First-principles data

compound & system & functional & remark & lowest principal static permittivity & middle principal static permittivity & highest principal static permittivity \\
\hline
perovskite BaTiO3 with 1 Nb for Ti and 1 N for O in 8 formula units & lowest arrangement found, stress-free, space group Cm, pseudocubic axes a ≤ b ≤ c, single domain at 0 K and fixed strain & LDA & the same calculation in r2SCAN+rVV10 missed its lab check; the cell is polar, so this may be a frozen ferroelectric's response & 36.7 & 79.0 & 103 \\
rutile TiO$_2$ supercell (16 formula units) containing 1 interstitial Li plus 1 In substituting for Ti & lowest arrangement found, stress-free, space group P1, the ideal rutile cell's axes a ≤ b, single domain at 0 K and fixed strain & LDA & the same calculation in r2SCAN+rVV10 missed its lab check; the rutile cell can't hold a distortion that may lower it; undoped rutile TiO2 comes out much too soft & 97.2 & 143 & 175 \\